AgCuGa2SeSTe2 (P1) | SevenNet-l3i5 (machine-learned potential) | transverse sound velocity vt of the polycrystalline aggregate 1.771 km/s | ΘD (elastic) 200.1 K
InAlCdGeSbAs₃ (P1) | LDA | transverse sound velocity vt of the polycrystalline aggregate 2.399 km/s | ΘD (elastic) 269.0 K
RhWO₄ (Cmmm) | r²SCAN | transverse sound velocity vt of the polycrystalline aggregate 3.436 km/s | ΘD (elastic) 516.5 K
Cu₂Ba₂STe₂ (C2/m) | PBEsol | transverse sound velocity vt of the polycrystalline aggregate 1.899 km/s | ΘD (elastic) 211.8 K
Zn₄Sr₃BaO₈ (Pm) | PBEsol | transverse sound velocity vt of the polycrystalline aggregate 2.940 km/s | ΘD (elastic) 405.3 K
Na₄SeS₃ (P3m1) | PET-OMat-S (machine-learned potential) | transverse sound velocity vt of the polycrystalline aggregate 2.345 km/s | ΘD (elastic) 271.5 K
Ag₂Au₇Cu (C2) | EAM (force field) | transverse sound velocity vt of the polycrystalline aggregate 1.413 km/s | ΘD (elastic) 187.3 K
CdCa₂O₃ (Immm) | PBEsol | transverse sound velocity vt of the polycrystalline aggregate 3.631 km/s | ΘD (elastic) 508.3 K
Pt₅Pd₃B₄ (Cm) | MACE-MPA-0 (machine-learned potential) (remark: doubtful: it relaxed to a cell whose proportions differ from the given one's by over 8%) | transverse sound velocity vt of the polycrystalline aggregate 1.584 km/s | ΘD (elastic) 226.0 K
MgCa₃Te₄ (P4̄3m) | PBEsol | transverse sound velocity vt of the polycrystalline aggregate 1.080 km/s | ΘD (elastic) 106.5 K
Y₆Ge₂TeSe₃ (C2) | SevenNet-l3i5 (machine-learned potential) | transverse sound velocity vt of the polycrystalline aggregate 2.291 km/s | ΘD (elastic) 257.6 K
SrAuSi2P3 (P21/m) | PBEsol | transverse sound velocity vt of the polycrystalline aggregate 2.063 km/s | ΘD (elastic) 247.2 K
Cu₉AuAl₂ (P3̄m1) | EAM (force field) | transverse sound velocity vt of the polycrystalline aggregate 1.454 km/s | ΘD (elastic) 207.3 K
VTaMg₄As₆ (Cm) | PBEsol | transverse sound velocity vt of the polycrystalline aggregate 1.367 km/s | ΘD (elastic) 157.3 K
LuSc2Co3C6 (C2) | MACE-MPA-0 (machine-learned potential) | transverse sound velocity vt of the polycrystalline aggregate 3.928 km/s | ΘD (elastic) 587.1 K
Cs3Rb3Cl2Br4 (C2) | MACE-MPA-0 (machine-learned potential) | transverse sound velocity vt of the polycrystalline aggregate 1.342 km/s | ΘD (elastic) 126.1 K
Al5P3Se3 (Pmm2) | PBEsol | transverse sound velocity vt of the polycrystalline aggregate 3.103 km/s | ΘD (elastic) 365.7 K
BGa₃Al₄N₈ (P3m1) | PBEsol | transverse sound velocity vt of the polycrystalline aggregate 4.016 km/s | ΘD (elastic) 617.8 K
BiGaK₂O₄ (P2/m) | PBEsol | transverse sound velocity vt of the polycrystalline aggregate 2.628 km/s | ΘD (elastic) 356.6 K
Zn2CdHgS3Se (Amm2) | Stillinger-Weber (force field) | transverse sound velocity vt of the polycrystalline aggregate 2.305 km/s | ΘD (elastic) 269.7 K
VGa (Cmmm) | vdW-DF-cx | transverse sound velocity vt of the polycrystalline aggregate 2.870 km/s | ΘD (elastic) 399.7 K
MgCdHgZnO4 (Cm) | MACE-MPA-0 (machine-learned potential) | transverse sound velocity vt of the polycrystalline aggregate 2.024 km/s | ΘD (elastic) 277.3 K
AuCuBa₂O₄ (C2/m) | HSE06 | transverse sound velocity vt of the polycrystalline aggregate 1.970 km/s | ΘD (elastic) 254.9 K
ZrHf₃O₈ (P2/m) | PBEsol | transverse sound velocity vt of the polycrystalline aggregate 3.479 km/s | ΘD (elastic) 498.0 K
Ba₆Se₃TeS₂ (C2/m) | MACE-MPA-0 (machine-learned potential) | transverse sound velocity vt of the polycrystalline aggregate 2.219 km/s | ΘD (elastic) 220.0 K
Nb2WB6 (R-3m) | HISS | transverse sound velocity vt of the polycrystalline aggregate 4.821 km/s | ΘD (elastic) 767.6 K
Ir₃Mg (Imm2) | HSE06 | transverse sound velocity vt of the polycrystalline aggregate 2.873 km/s | ΘD (elastic) 393.6 K
TlRbS₅ (Cm) | PBEsol | transverse sound velocity vt of the polycrystalline aggregate 1.363 km/s | ΘD (elastic) 149.8 K
Mn₂NbTa₃ (Fmm2) | MACE-MPA-0 (machine-learned potential) | transverse sound velocity vt of the polycrystalline aggregate 2.077 km/s | ΘD (elastic) 276.9 K
AlW₈B₃ (P422) | PBEsol | transverse sound velocity vt of the polycrystalline aggregate 2.982 km/s | ΘD (elastic) 423.3 K
Sn₃Ag₂Au₂Ba₂Ge (C2) | PBEsol | transverse sound velocity vt of the polycrystalline aggregate 1.783 km/s | ΘD (elastic) 203.2 K
AlScGa₆O₁₂ (R3̄) | PBEsol | transverse sound velocity vt of the polycrystalline aggregate 3.625 km/s | ΘD (elastic) 561.0 K